First-principles data

crystal; space group; case; functional; result
SnPtS₄; C2/m; -1.5% biaxial strain in the (001) plane; GLLB-SC; average electron effective mass 0.40 m_0
BaCaZr₂O₆; P4/mmm; -; PBE; V/N 14.6 A^3/atom
Al2NP; P-4m2; Pm order with 67% unlike pairs; PBEsol; "density 2.785 g/cc; mean NN distance 2.057 Å"
CsCu₂I₃; Cmcm; -; PBEsol; directional harmonic mean hole mass ⟨1/mh*⟩⁻¹ 1.123 m_0